First-principles data

Task: estimate the r2SCAN on HSE06 geometries result for a W substitutional on Ti in rutile titanium(IV) oxide [P42/mnm] (charge 0, spin 1, about Cs symmetry, nucleus: Ti with 6 O at 1.93 to 2.00 Å, 3.56 Å from the atom with the most spin) (remark: not checked against measurements).
Answer: quadrupole coupling eQVzz/h of ⁴⁷Ti -8.53 MHz

Q: What does PBEsol on HSE06 geometries give for a defect pair of a Ca substitutional on Zr and a Ti substitutional on Zr in monoclinic zirconium(IV) oxide (charge -1, spin 1/2, about C1 symmetry, nucleus: Ti with 6 O at 1.84 to 2.15 Å, part of the defect, 2.83 Å from the atom with the most spin) (remark: not checked against measurements; this charge is never the stable one)?
A: The quadrupole coupling eQVzz/h of ⁴⁷Ti is -18.4 MHz.

Q: What does DD-PBE0 on HSE06 geometries give for a Tc substitutional on Ti in tetragonal strontium titanium trioxide (charge +1, spin 1, about C1 symmetry, nucleus: Ti with 6 O at 1.89 to 2.01 Å, 3.91 Å from the atom with the most spin) (remark: not checked against measurements; some of the distortion may be the host's own)?
A: The quadrupole coupling eQVzz/h of ⁴⁷Ti is -4.24 MHz.

Q: What does r2SCAN on HSE06 geometries give for a defect pair of a C substitutional on Si and a Ti substitutional on Si in β-trisilicon tetranitride (charge +1, spin 1/2, about C1 symmetry, nucleus: Ti with 4 N at 1.85 to 1.97 Å, part of the defect, 3.33 Å from the atom with the most spin) (remark: not checked against measurements)?
A: The quadrupole coupling eQVzz/h of ⁴⁷Ti is 40.3 MHz.

Task: estimate the HSE06 result for a defect pair of an Al substitutional on Si and a Ti substitutional on Hf in hafnon (hafnium(IV) silicate) (charge 0, spin 1/2, about Cs symmetry, nucleus: Ti with 8 O at 1.93 to 2.31 Å, part of the defect, 2.12 Å from the atom with the most spin) (remark: not checked against measurements).
Answer: quadrupole coupling eQVzz/h of ⁴⁷Ti 24.8 MHz and field-gradient asymmetry η 0.28

Q: What does DD-PBE0 on HSE06 geometries give for a defect pair of a C substitutional on O and a Ti substitutional on Hf in monoclinic hafnium(IV) oxide [P21/c] (charge -1, spin 1/2, on the O site with 4 Hf at a mean 2.20 Å, about C1 symmetry, nucleus: Ti with 6 O at 1.93 to 2.36 Å and 1 C at 1.98 Å, part of the defect, 1.98 Å from the atom with the most spin) (remark: not checked against measurements; this charge is never the stable one)?
A: The quadrupole coupling eQVzz/h of ⁴⁷Ti is -55.2 MHz.

Q: What does DD-PBE0 on HSE06 geometries give for Ti on Ga's site in zinc-blende GaAs [F-43m] (charge -1, spin 1, about Td symmetry, nucleus: Ti with 4 As at 2.54 Å, part of the defect and with the most spin) (remark: not checked against measurements)?
A: The quadrupole coupling eQVzz/h of ⁴⁷Ti is 0.00 MHz.

Task: estimate the HSE06 result for a Ti substitutional on Y in C-type yttrium sesquioxide (charge +2, spin 1/2, on the Y site with 6 O at a mean 2.28 Å, about C1 symmetry, nucleus: Ti with 5 O at 1.85 to 2.13 Å, part of the defect, 2.93 Å from the atom with the most spin) (remark: not checked against measurements).
Answer: quadrupole coupling eQVzz/h of ⁴⁷Ti 18.5 MHz and field-gradient asymmetry η 0.78